{"compound": "gaseous NFCl2", "system": "name: dichlorofluoroamine", "method": "ωB97M-V//ωB97X-D3(BJ)", "Cl-centred 3p character of the orbital holding the additional electron in the fragmented anion [%]": 93, "N-centred 2p character of the orbital holding the additional electron in the fragmented anion [%]": 4, "RMS radius of the excess-electron orbital in the fragmented anion [Å]": 1.4}